Calculations on the etch step (*Ge)SiH2(OH) + HCl(g) → *GeH + SiH2Cl(OH)(g) (HCl breaking the last Si-Ge back bond) on hydrogen-terminated germanium (111) with one Ge-H bond per top-layer atom (cell area 1.25 nm²) with transition-state theory on rev-vdW-DF2//r2SCAN+rVV10 (remark: r2SCAN+rVV10 missed its lab check on barriers) yield a log₁₀[r(1 Torr, 25 °C)/s⁻¹] for reaction from the gas phase (r per free site) of -12.9, a log₁₀[r(1 Torr, 250 °C)/s⁻¹] for reaction from the gas phase (r per free site) of -6.4, a log₁₀[r(1 Torr, 600 °C)/s⁻¹] for reaction from the gas phase (r per free site) of -2.8, a log₁₀ of the surface reaction rate constant k (s⁻¹) from the adsorbed state at 25 °C of -7.5, a log₁₀ of the surface reaction rate constant k (s⁻¹) from the adsorbed state at 250 °C of 0.9 and a log₁₀ of the surface reaction rate constant k (s⁻¹) from the adsorbed state at 600 °C of 5.4.
With transition-state theory on rev-vdW-DF2//r2SCAN+rVV10, we obtain for the etch step (*Si)SiI3 + HF(g) → *SiH + SiI3F(g) (HF breaking the last Si-Si back bond) on hydrogen-terminated silicon (111) with one Si-H bond per top-layer atom (cell area 1.15 nm²) (remark: r2SCAN+rVV10 missed its lab check on barriers; a lower path may exist) a log₁₀[r(1 Torr, 25 °C)/s⁻¹] for reaction from the gas phase (r per free site) of -23.6, a log₁₀[r(1 Torr, 250 °C)/s⁻¹] for reaction from the gas phase (r per free site) of -12.3, a log₁₀[r(1 Torr, 600 °C)/s⁻¹] for reaction from the gas phase (r per free site) of -6.1, a log₁₀ of the surface reaction rate constant k (s⁻¹) from the adsorbed state at 25 °C of -18.2 and a log₁₀ of the surface reaction rate constant k (s⁻¹) from the adsorbed state at 250 °C of -5.5.
Calculations on the reaction O-GaEt2* + N2O → O-GaEt(OEt)* + N2 (oxidant's insertion; following O-H* + GaEt3 → O-GaEt2* + C2H6; the grafted Ga is bonded to one O and one OH of the surface) on β-Ga2O3(010), hydroxylated, terminal OH 5.8 nm⁻², bridging OH 5.8 nm⁻² (1.37 nm² supercell) with transition-state theory on ωB97M-V//r2SCAN+rVV10 (remark: not checked against measurements) yield a log10 of the gas-surface reaction rate in s⁻¹ per free site at a reactant gas pressure of 1 Torr and 100 °C of -24.6, a log10 of the gas-surface reaction rate in s⁻¹ per free site at a reactant gas pressure of 1 Torr and 200 °C of -18.7, a log10 of the gas-surface reaction rate in s⁻¹ per free site at a reactant gas pressure of 1 Torr and 300 °C of -14.9, a log10 of the gas-surface reaction rate in s⁻¹ per free site at a reactant gas pressure of 1 Torr and 400 °C of -12.1, a log10 k (s⁻¹) for barrier crossing from the adsorbed state, 100 °C of -19.9 and a log10 k (s⁻¹) for barrier crossing from the adsorbed state, 200 °C of -13.0.
With transition-state theory on rev-vdW-DF2//r2SCAN+rVV10, we obtain for the etch step CF3I(g) → CF2 (on 1 Ga) + F (on 1 Ga) + I (on 1 P) (CF3I breaking its C-I bond) on bare GaP(110) (1.25 nm² cell) (remark: not checked against measurements) a log10 of the rate of passing over the activation barrier in s⁻¹ per available site, gas reactant at 1 Torr, 25 °C of -8.9, a log10 of the rate of passing over the activation barrier in s⁻¹ per available site, gas reactant at 1 Torr, 250 °C of -4.3, a log10 of the rate of passing over the activation barrier in s⁻¹ per available site, gas reactant at 1 Torr, 600 °C of -1.6, a log10 k (k in s⁻¹) at 25 °C, starting from the adsorbed state of -6.6, a log10 k (k in s⁻¹) at 250 °C, starting from the adsorbed state of 1.8 and a log10 k (k in s⁻¹) at 600 °C, starting from the adsorbed state of 6.3.